Simulation summary

Crystal & Case & Method & Remark & Initial-state part of the Cl 2p3/2 shift (relative to Cl bonded to 3 F in gaseous ClF3) [eV] \\
\hline
F/a-HfO₂ at 6.7 F atoms nm⁻² & Cl atom (in ClF; bonded to F) of reacted ClF3 (split into ClF2 (on Hf) and F (on Hf)), coverage 0.84 per nm² & r²SCAN ΔSCF on r²SCAN+rVV10 geometries & not checked against measurements; one small patch, and a learned potential made the glass; the surface is metastable, as it has a lower form; other products may be lower & -4.59 \\